DFT results

We ran DFT-r2SCAN on YMgPt2 [Fm-3m, no. 225] and found that its hyperbolic window width ΔE is 0.00 eV, its chroma C* is 28, its lightness L* is 88, its a* is -2, its CIE b* is 28 and its lowest principal plasma energy is 6.94 eV.
When ThNiSi [I41md, no. 109] is calculated with DFT-r2SCAN, the hyperbolic window width ΔE is 0.00 eV, the chroma C* is 3, the lightness L* is 77, the a* is 0.00, the CIE b* is 2 and the lowest principal plasma energy is 2.65 eV.
We ran DFT-r2SCAN on BaBi2 [Fd-3m, no. 227] and found that its hyperbolic window width ΔE is 0.00 eV, its chroma C* is 7, its lightness L* is 81, its a* is 2, its CIE b* is 7 and its lowest principal plasma energy is 5.99 eV.
We ran r2SCAN+rVV10 on Sr3MgPt2 [P21/m] and found that its hyperbolic window width ΔE is 0.00 eV, its chroma C* is 19, its lightness L* is 80, its a* is -6, its CIE b* is 18 and its lowest principal plasma energy is 2.20 eV.
When SrZn2Al2 [I4/mmm] is calculated with DFT-r2SCAN, the hyperbolic window width ΔE is 0.00 eV, the chroma C* is 2, the lightness L* is 80, the a* is -2, the CIE b* is -1 and the lowest principal plasma energy is 5.60 eV.
We ran r2SCAN+rVV10 on BaTl6Bi [Fm-3m, no. 225] and found that its hyperbolic window width ΔE is 0.00 eV, its chroma C* is 3, its lightness L* is 88, its a* is 2, its CIE b* is -2 and its lowest principal plasma energy is 4.63 eV.
When YCr2Si2C [P4/mmm, no. 123] is calculated with DFT-r2SCAN, the hyperbolic window width ΔE is 0.00 eV, the chroma C* is 3, the lightness L* is 74, the a* is -3, the CIE b* is 0.00 and the lowest principal plasma energy is 2.29 eV.
We ran DFT-r2SCAN on BaCuIn6 [P4/mmm, no. 123] and found that its hyperbolic window width ΔE is 0.00 eV, its chroma C* is 2, its lightness L* is 83, its a* is 1, its CIE b* is -2 and its lowest principal plasma energy is 3.59 eV.